| Crystal | Symmetry | System | Theory | Remark | Result |
|---|---|---|---|---|---|
| MoOBr* → MoBr* + O* on Mo(321) | - | - | harmonic transition-state theory on optB88-vdW//rev-vdW-DF2 | the same calculation in rev-vdW-DF2 missed its lab check on barriers; the barrier may be far too high, as the path may not begin at the reactant's lowest pose | log10 of the forward rate constant in s⁻¹ (200 °C) 6.2; log10 of the forward rate constant in s⁻¹ (300 °C) 7.4; log10 of the forward rate constant in s⁻¹ (400 °C) 8.2; log10 of the backward rate constant in s⁻¹ (300 °C, per site at unit coverages) 6.1 |
| isolated neutral Zn–In atom pair | - | lowest electronic state identified | scalar-relativistic r²SCAN | - | energy of the next electron configuration found above the lowest (0.8 Å apart) 0.66 eV; energy of the next electron configuration found above the lowest (1 Å apart) 0.44 eV; energy of the next electron configuration found above the lowest (1.3 Å apart) 0.70 eV; energy of the next electron configuration found above the lowest (1.4 Å apart) 0.34 eV; energy of the next electron configuration found above the lowest (1.5 Å apart) 0.03 eV; energy of the next electron configuration found above the lowest (1.6 Å apart) 0.24 eV |
| IGZO | #10 | Se-on-O substitution, Ga and Zn ordered in rows, charge +1, spin 1/2, on the O site with 2 Ga and 2 Zn at a mean 2.03 Å, about Cs symmetry, nucleus: In with 6 O at 2.13 to 2.25 Å, 4.65 Å from the atom with the most spin, mean of 2 alike | r²SCAN on HSE06 geometries | this charge is never the stable one; the isotropic part lacks core polarization | isotropic ¹¹⁵In hyperfine coupling a -20.5 MHz; axial ¹¹⁵In hyperfine coupling b (A∥ = a + 2b) 0.80 MHz |
| Ru(hfac)2(CO)2 adsorbed on Ru(0001) | - | hfac: hexafluoroacetylacetonate | rev-vdW-DF2 | - | longest C-F bond length within the adsorbate 1.39 Å |
| slab model of the tetragonal Hf₀.₅Zr₀.₅O₂ (112) surface (P42/nmc, free-standing, 6 cation layers) | - | indices based on a 3.6 × 3.6 × 5.2 Å unit cell, layered Hf/Zr ordering, bare surfaces | r²SCAN+rVV10 | not checked against measurements; the film left that phase as it relaxed, and what it became depends on the search | effective coordination number in cation layer 1 (counted from the surface, mean of both faces) 5.3; effective coordination number in cation layer 2 (counted from the surface, mean of both faces) 6.6; effective coordination number in cation layer 3 (counted from the surface, mean of both faces) 6.9 |
| amorphous ternary oxide containing indium and zinc in a mole ratio of 5 to 1 | - | 10 non-hydroxyl O atoms (those within 4 Å of the defect) at interstitial H (charge -1; as a hydroxyl; nearest metals In at 2.4 Å, In at 2.6 Å, In at 2.6 Å, In at 2.9 Å and In at 3.0 Å) | DFT-r2SCAN | not checked against measurements; a learned potential made the glass; it may ionize in a larger cell; metals trap two of the electrons, and in HSE06 such forms are almost never as stable as charge +1; includes a lasting rearrangement of the glass; without the cell's charged background, about 0.2 eV higher per unit of positive charge | mean initial-state O 1s binding-energy shift (relative to the same atoms without the defect) -0.06 eV |
| Pbcn HfO₂ | - | pinned to the (111) surface mesh of the polar phase at +3% biaxial strain, own lowest-energy film orientation | HSE06 on r²SCAN+rVV10 geometries | not checked against measurements | highest filled level relative to the polar Pca21 film's (aligned at the anions) -0.33 eV; lowest empty level relative to the polar Pca21 film's (aligned at the anions) 0.06 eV |
| 4H-silicon carbide | #186 | Mo-on-C substitution, polytype 4H, h site, charge q = +2, relaxed off-site into a configuration resembling Mo_i–V_C | DFT-r2SCAN | - | distance from Mo to Si (the nearest Si among the neighbors of Mo and of its starting site) 2.19 Å; stretching force constant between Mo and Si (the nearest Si among the neighbors of Mo and of its starting site) 20.0 eV/Å²; distance from Mo to C (the 2 nearest C among the neighbors of Mo and of its starting site) 2.23 Å; stretching force constant between Mo and C (the 2 nearest C among the neighbors of Mo and of its starting site) 9.8 eV/Å²; distance from Mo to Si (the 2nd to 3rd nearest Si among the neighbors of Mo and of its starting site) 2.32 Å; stretching force constant between Mo and Si (the 2nd to 3rd nearest Si among the neighbors of Mo and of its starting site) 11.8 eV/Å² |
| SiI₂_ad → SiI_ad + I_ad on TiSi₂(021) (C49 phase, Si termination, axes b > c > a) | - | - | optB88-vdW//rev-vdW-DF2 | the same calculation in rev-vdW-DF2 missed its lab check; the saddle has no imaginary mode on a rigid slab | energy of the transition state relative to the gas-phase reactant -2.27 eV |
| gaseous Mo(tBu)Cl5 | - | name: (tert-butyl)pentachloromolybdenum | ωB97M-V//ωB97X-D3(BJ) | spin-contaminated; lacks the spin-orbit correction; the neutral has a lower form | change in the anion's energy on relaxing from the neutral's geometry (the anion is rearranged) -0.63 eV |
| pristine TiN(100) | - | reaction [C4H9S]* + Ru(chd)(CO)3 → [C4H9S]Ru(chd)(CO)2* + CO (Ru(chd)(CO)3 = tricarbonyl(1,3-cyclohexadiene)ruthenium) at a full inhibitor layer of butanethiol (bound by BuSH → C4H9S* + ½ H2; 5.6 per nm²), 1.78 nm² periodic slab model | r²SCAN+rVV10 | not checked against measurements; from a constrained structure, not a true saddle; the reference layer relaxed to a lower form | transition-state energy (relative to the separated reactants) 5.19 eV |
| gas-phase reaction InEt3 + H2O → InEt2(OH) + C2H6 | - | - | PBE0-D3(BJ) | not checked against measurements; the barrier from the reactants' complex may be much higher | activation enthalpy at 298 K (one step, from separated reactants) 26.6 kJ/mol; activation entropy at 298 K and 1 bar (one step, from separated reactants) -154 J/(mol K) |
| a 5-atom Ir cluster on bare WC(0001), ending in W | - | lowest form found, unreacted with the surface | DFT-PBEsol | the same calculation in r2SCAN+rVV10 missed its lab check; a larger cell may hold a lower, longer shape | binding energy per atom against isolated adatoms (positive if bound) 0.27 eV; energy to detach one atom as an isolated adatom 0.37 eV; energy per atom relative to the bulk metal -0.01 eV; binding energy per atom against free atoms (positive if bound) 8.38 eV; energy to split into adsorbed clusters of 3 and 2 atoms 0.70 eV |
| PhSH adsorbed on β-Si3N4(0001) with 6.0 NH2 and 6.0 NH per nm² | - | molecular adsorption, coverage 0.67 nm⁻² | RPBE-D3//r²SCAN+rVV10 | not checked against measurements | adsorption energy (negative if bound) -0.60 eV |
| amorphous SiO₂ film surface with an areal OH density of 4.1/nm² | - | reaction [C2H3O2]* + Ru(acac)2(CO)2 → [C2H3O2]Ru(acac)2(CO)* + CO (Ru(acac)2(CO)2 = bis(acetylacetonato)dicarbonylruthenium) at a full inhibitor layer of acetic acid (bound by AcOH + OH* → C2H3O2* + H2O; 3.4 per nm²), less one molecule per cell,, 1.45 nm² periodic slab model | ωB97M-V//r²SCAN+rVV10 | not checked against measurements; an unconfirmed saddle; one patch of a glass that a learned potential made; the slab has a lower form | transition-state energy (relative to the separated reactants) 1.17 eV; activation barrier (from the adsorbed state) 2.24 eV |
| polar orthorhombic (Pca21) ZrO2 with Y on 6.25% of the cation sites and compensating vacancies on 1.56% of the O sites | - | (001) film at +2% biaxial strain, one quasi-random Zr30Y2O63 cell, uniform polarization reversal through the tetragonal structure | HSE06 on r²SCAN+rVV10 geometries | the tetragonal structure is no minimum here, so the path may pass by others | calculated band gap (at the transition state) 5.16 eV |